{"formula": "Mg2Pt4AlSi3", "sg": "P-4m2", "xc": "r2SCAN", "a [Å]": 3.912, "unit-cell edge length c [Å]": 10.71}
{"formula": "Co2HfSi2", "sg": "I4/mmm", "case": "Ir_Co defect, sublattice concentration 1/10", "xc": "PBEsol", "D(E) averaged from about 0.4 eV below to about 0.4 eV above EF [states/eV per atom]": 0.527}
{"formula": "TaW3N4", "sg": "C2", "xc": "MACE-MPA-0 (machine-learned potential)", "formation energy from the elements [eV per atom]": -0.4}
{"formula": "Sn5S6Se4", "case": "As_S defect (site 2 of 3) in a sheet, sublattice concentration 1/12", "xc": "HSE12", "computed largest energy gap near the Fermi level [eV]": 1.387, "computed gap between the highest occupied and lowest unoccupied levels [eV]": 0.000}
{"formula": "Pd2Te3", "sg": "R-3m", "case": "neutral Pd_i defect, 35-atom supercell, Pd-rich conditions", "xc": "r2SCAN+D3(BJ)", "E_form [eV]": -0.1}
{"formula": "Co8Ge3Si5", "sg": "R3", "case": "Ir_Co defect (site 3 of 4), sublattice concentration 1/16", "xc": "PBEsol", "computed gap between the highest occupied and lowest unoccupied levels [eV]": 0.000}
{"formula": "Sn4C2PSe", "sg": "Amm2", "xc": "HSE06", "computed band gap Eg [eV]": 0.0}
{"formula": "BaSrPdGa", "sg": "R3m", "xc": "HSE06", "computed band gap Eg [eV]": 0.0}
{"formula": "K2NaCrF6 (110) surface", "sg": "Fm-3m", "case": "film 5.8 angstroms in thickness", "xc": "r2SCAN+rVV10", "magnetization M [μB per atom]": 0.3}
{"formula": "La2GeS5 (100) surface", "sg": "Pbam", "case": "film 11.6 angstroms in thickness", "xc": "optB88-vdW", "remark": "doubtful: it includes the strain energy of another functional's geometry", "specific surface energy [J/m2]": 0.7}
{"formula": "Sn2WMo2S10", "sg": "P1", "case": "neutral S_Mo defect, supercell of 30 atoms", "xc": "r2SCAN+rVV10", "computed gap between the highest occupied and lowest unoccupied levels [eV]": 0.000}
{"formula": "V4Rh4Co", "sg": "I4/mmm", "case": "(001) surface, 3.6 Å film", "xc": "r2SCAN+rVV10", "D(E) averaged from about 0.2 eV below to about 0.2 eV above EF [states/eV per atom]": 1.442}
{"formula": "BaSr3O4", "sg": "Cmmm", "case": "Y_Ba defect, sublattice concentration 1/4", "xc": "BEEF-vdW", "substitution energy [eV]": -0.5}
{"formula": "Ru2CoAl3", "sg": "P4/nmm", "case": "neutral Ru_Al defect (8-fold site), relative to the pure elements, supercell of 24 atoms", "xc": "PET-OMat-S (machine-learned potential)", "E_form [eV]": 2.0}
{"formula": "Sc5GaTe4", "sg": "I4/m", "xc": "PBEsol", "formation energy from the elements [eV per atom]": -1.1}
{"formula": "YPdZn (10-10) surface", "sg": "P-62m", "case": "film 12.5 angstroms in thickness", "xc": "r2SCAN", "workfunction [eV]": 3.2}